Calculated properties

Calculations on zircon GdVO₄ with hybrid DFT (HSE06) yield a theoretical least direct gap of 4.52 eV and a theoretical band gap with spin-orbit coupling of 4.52 eV.

With the study of a defect in DD-RSH-CAM (with r²SCAN's lattice and size correction), we obtain for Zn on In's site in bixbyite In2O3 (space group Ia-3) a defect's donor level by DD-RSH-CAM, below the conduction-band bottom of 1.68 eV, a defect's acceptor level by DD-RSH-CAM, above the valence-band top of 2.02 eV and a defect's deepest level by DD-RSH-CAM, from the nearer band edge of 1.68 eV.